Computed values

At the r²SCAN+rVV10 level, FrGdZnSe3 (Cmcm) shows a formation energy per atom of -1.62 eV atom⁻¹.

At the r²SCAN level, UPaLi₂N₄ (I4̄m2) shows a formation energy per atom of -1.52 eV atom⁻¹.

According to r²SCAN, Pt₉ZrHf₂ (P4/mmm) has a formation energy per atom of -1.13 eV atom⁻¹.

According to r²SCAN, Al₆Ir (Cmcm) has a formation energy per atom of -0.37 eV atom⁻¹.

According to r²SCAN, Sn₂In₂Pd (I4₁/amd) has a formation energy per atom of -0.13 eV atom⁻¹.

At the r²SCAN+rVV10 level, ThK₂Cl₆ (P2₁/c) shows a formation energy per atom of -2.46 eV atom⁻¹.

At the r²SCAN level, NiCoGd₃ (C2/m) shows a formation energy per atom of -0.14 eV atom⁻¹.

At the r²SCAN+rVV10 level, C₈H₁₇N₃O₅ (P2₁) shows a formation energy per atom of -0.50 eV atom⁻¹.

At the r²SCAN level, Al₅CuPt₆ (Immm) shows a formation energy per atom of -0.94 eV atom⁻¹.

According to r²SCAN, La8CoNiRh2 (Cmmm) has a formation energy per atom of -0.32 eV atom⁻¹.

According to r²SCAN, TcRb₆F₁₂ (P1̄) has a formation energy per atom of -2.56 eV atom⁻¹.

According to r²SCAN, Pd₇GeP₂ (I4/mmm) has a formation energy per atom of -0.45 eV atom⁻¹.

At the r²SCAN+rVV10 level, RbSnBr2F (P21/m) shows a formation energy per atom of -1.82 eV atom⁻¹.

According to r²SCAN, AuRhBaP (P4/nmm) has a formation energy per atom of -0.92 eV atom⁻¹.

At the r²SCAN level, RhMgSb (F4̄3m) shows a formation energy per atom of -0.57 eV atom⁻¹.

According to r²SCAN, SnGa₂Ag₆ (C2/c) has a formation energy per atom of 0.05 eV atom⁻¹.

At the r²SCAN level, CrZr₂Si₂ (P4/mbm) shows a formation energy per atom of -0.69 eV atom⁻¹.

According to r²SCAN, Rh₂YbGdB₂N₂ (P4mm) has a formation energy per atom of -1.22 eV atom⁻¹.

According to r²SCAN+rVV10, Tl5Br4F (I4/mmm) has a formation energy per atom of -1.05 eV atom⁻¹.

According to r²SCAN, Ti6Ge2Si (P-62m) has a formation energy per atom of -0.70 eV atom⁻¹.

According to r²SCAN, Tl3NpV2S6 (C2/m) has a formation energy per atom of -1.13 eV atom⁻¹.

At the r²SCAN level, Pt₃AgO₆ (Cmmm) shows a formation energy per atom of -0.58 eV atom⁻¹.

At the r²SCAN level, Ga₂AgNaS₄ (I4̄) shows a formation energy per atom of -0.87 eV atom⁻¹.

At the r²SCAN level, Co₃DyP₂ (Pmmn) shows a formation energy per atom of -0.90 eV atom⁻¹.

At the r²SCAN+rVV10 level, Sn₂Rb₂SeS₂ (C2/m) shows a formation energy per atom of -0.90 eV atom⁻¹.

At the r²SCAN level, Mn₅KSe₈ (C2/m) shows a formation energy per atom of -0.86 eV atom⁻¹.

At the r²SCAN+rVV10 level, PuNa₂Cl₅ (Cmcm) shows a formation energy per atom of -2.25 eV atom⁻¹.

At the r²SCAN+rVV10 level, YBr₂F (Immm) shows a formation energy per atom of -2.89 eV atom⁻¹.

According to r²SCAN+U+rVV10, CoHgF₂ (R3̄m) has a formation energy per atom of -1.61 eV atom⁻¹.

At the r²SCAN level, NbWMo (P3m1) shows a formation energy per atom of -0.07 eV atom⁻¹.

According to r²SCAN, AlKP₂S₇ (C2) has a formation energy per atom of -0.75 eV atom⁻¹.

According to r²SCAN, PtPdSc₂ (Fm3̄m) has a formation energy per atom of -1.13 eV atom⁻¹.